Calculated properties

DFT (PBE) predicts that a substitutional Hg impurity at the Al site (HgAl) in calcite-type aluminium orthoborate (sublattice concentration 1/8) has a substitution energy of 9.20 eV.